Simulation summary

Calculations on the second saddle point along the reaction coordinate for Ga–N cleavage by HF2⁻ in water (GaN modeled as a Ga(NH2)2(NH3)-NHGa(NH2)2(NH3) cluster) (3 further explicit waters, etchant at 1 mol/L, a path on which the metal first binds the new group; at this point: Ga-N breaks) with B3LYP-D4/C-PCM yield a distance between the central Ga and the leaving N of 3.022 Å and an unsigned wavenumber of the imaginary mode of 74 1/cm.

With B3LYP-D4/C-PCM, we obtain for the Ga(NH2)2(NH3)-NHGa(NH2)2(NH3) cluster model of GaN at the second transition state of Ga–N cleavage by F⁻(aq) (3 further explicit waters, etchant at 1 mol/L, a path on which the metal first binds the new group; at this point: Ga-N breaks) a distance between the central Ga and the leaving N of 2.973 Å and an unsigned wavenumber of the imaginary mode of 108 1/cm.